DFT results

Task: estimate the PBE+U result for TlZnVO4 (P21, no. 4).
Answer: volume 17.7 A^3/atom